{"compound": "O-vacancy defect near the interface of an amorphous Al2O3 film on amorphous In3GaZn2O8", "system": "3.2 Å into the amorphous Al2O3 from interface 1, at a site bonded to 3 Al", "method": "HSE06", "remark": "one site in one model; one charge is only metastable; this method missed its lab check; includes rebonding", "vertical trap level ET − EV(a-In3GaZn2O8) for charge 0 → +1 [eV]": 0.93, "Franck-Condon relaxation energy in charge state +1 after the vertical transition from 0 [eV]": 1.76, "ΔQ = (Σ mi ΔR_i²)^½ between charge states +1 and 0 [amu^½ Å]": 4.6}
{"compound": "O-vacancy defect near the interface of an amorphous HfO2 film on amorphous In3GaZn2O8", "system": "2.5 Å into the amorphous In3GaZn2O8 from interface 1, at a site bonded to 3 In + 1 Zn", "method": "HSE06", "remark": "one site in one model; one charge is only metastable; the glass itself may hold the carrier; a lower structure may be missing; this method missed its lab check", "vertical trap level ET − EV(a-In3GaZn2O8) for charge +1 → +2 [eV]": 1.19, "Franck-Condon relaxation energy in charge state +2 after the vertical transition from +1 [eV]": 1.23, "ΔQ = (Σ mi ΔR_i²)^½ between charge states +2 and +1 [amu^½ Å]": 8.9}